Formula & Case & Functional & Remark & Infrared intensity (per cell, summed over both in-plane directions) [km/mol] \\
\hline
α-cristobalite SiO2(101) with 4.9 single silanols per nm² & band of the Mo-O stretch of O bonded to Mo (one mode per cell) at the reacting site after the step O-MoOCl3* + NH3 → O-MoOCl2(NH2)* + HCl (earlier: MoOCl4 binds at O-H and loses Cl as HCl), 1.6 nm² cell & PBEsol & not checked against measurements; the product may have lower forms; rough, from few k-points & 130 \\